We ran PBE on Zr$_2$CSi in Pmmn and found that its density of states within about 0.2 eV of the Fermi level is 0.286 states/eV per atom.

When zirconium nitride (ZrN) in Fm$\bar{3}$m (in the TiN lattice) is calculated with LDA, the density of states within about 0.2 eV of the Fermi level is 0.247 states/eV per atom, the mean Fermi velocity is 12.55 10⁵ m/s, the shear modulus (Hill average) is 268.4 GPa, the Young's modulus (Hill average) is 714.8 GPa, the elastic constant C11 is 1604 GPa and the elastic constant C12 is 259.5 GPa. When unstrained ZrN (fcc, Fm-3m) is measured, the Young's modulus is 510 GPa. When unstrained ZrN (rock salt, Fm-3m) is measured, the shear modulus is 153 GPa (average shear modulus).

We ran LDA on niobium cobalt aluminum sulfide (Nb$_2$CoAlS$_2$) in Pm (under uniaxial strain of -1% in the [100] direction) and found that its density of states within about 0.2 eV of the Fermi level is 0.382 states/eV per atom.

When hafnium indium carbide (Hf$_2$InC) in P6$_3$/mmc (in the Nb$_2$InC lattice) is calculated with PBE, the density of states within about 0.2 eV of the Fermi level is 0.260 states/eV per atom.

We ran PBEsol on the Ti-Mo-Cu compound Ti$_2$MoCu$_3$ in P3m1 (under 15 GPa pressure) and found that its density of states within about 0.2 eV of the Fermi level is 0.880 states/eV per atom.

We ran LDA on Hf2Ti3N5 in I4/mmm and found that its density of states within about 0.2 eV of the Fermi level is 0.381 states/eV per atom.

We ran optB88-vdW on Ta3Ti2C5 in I4/mmm and found that its density of states within about 0.2 eV of the Fermi level is 0.315 states/eV per atom.

When FeB-type TiSi (+2% axial strain along [001] at fixed cross-section) is calculated with r²SCAN, the density of states within about 0.2 eV of the Fermi level is 0.293 states/eV per atom, the energy relative to the unstrained cell is 5.462 meV/atom and the uniaxial stress, positive in tension is 6.054 GPa.